Computed values

We ran HSE06 hybrid DFT on ordered CdS0.5Se0.5 [Pmmn] and found that its ΔE relative to the I41/amd configuration is -1.375 meV per atom.